First-principles data

crystal  symmetry  case  functional  result
La31Ti  Pm-3m, #221  -  r²SCAN  compression modulus 20 GPa
Fe8Ga  I4/mmm, #139  (210)-oriented surface  r²SCAN  E_surf 2.32 J/m²
YCu9Sn2  P4/mbm, #127  (001)-oriented surface  RPBE  RPBE adsorption energy of CO -0.90 eV
C16 Zr2Ni  I4/mcm  (112) surface, no spin  r²SCAN  workfunction 3.60 eV
TiPd2Zn  I4/mmm, #139  -  r²SCAN  enthalpy of formation -0.63 eV/atom
Zn2HfO4  P4_122, #91  -  DD-r²SCANH with spin-orbit coupling  calculated energy gap 5.71 eV
K3CdB5O10  P21/c  -  r²SCAN  shear modulus 12 GPa; E-modulus 31 GPa
A15 Ta3Au  Pm-3n  (321) surface  r²SCAN+rVV10  E_surf 2.87 J/m²
B2 FeRh  Pm-3m  (210) surface  r²SCAN  E_surf 2.38 J/m²
In2Te2S  R3m, #160  -  r²SCAN+rVV10  enthalpy of formation -0.49 eV/atom
Fe3Co4Ge2  P-3m1, #164  -  r²SCAN  enthalpy of formation -0.16 eV/atom
Ag3SbS4  Pmn21  P on S's site  the study of a defect (r²SCAN, against HSE06's band edges)  defect formation enthalpy at mid-gap E_F under the growth conditions most favourable to the defect 3.05 eV
CdIn4As4S  R3m, #160  -  HSE06 with spin-orbit coupling  energy gap E_g from HSE06 with spin-orbit interaction 0.35 eV; E_inv (HSE06, negative for inverted bands) 0.35 eV
NaTlS3  Cm, #8  -  r²SCAN+rVV10  smallest splitting between the lowest and next conduction bands near the conduction band minimum 1.86 eV; electron effective mass in the lightest direction 0.28 m_e; electron effective mass in the heaviest direction 1.00 m_e; magnitude of the exchange splitting of the conduction band edge 0.00 eV; CB to CB+1 separation ΔE at the CBM k-point 2.19 eV; closest approach in energy of the top valence band to the next lower band around the VBM 0.89 eV
Co7NiSi16  Fm-3m, #225  F interstitial (F_i)  r²SCAN  excess volume of the cell with one added F atom over the pristine cell 14.7 Å3; ΔM_tot of the cell on adding one F atom 0.00 Bohr magnetons
2H-NbSe2  P63/mmc  scheme: MBD-FI, parts: layers  HSE06+MBD-FI (on r²SCAN+rVV10's structures)  interlayer binding energy (HSE06+MBD-FI) 21.61 meV/Å²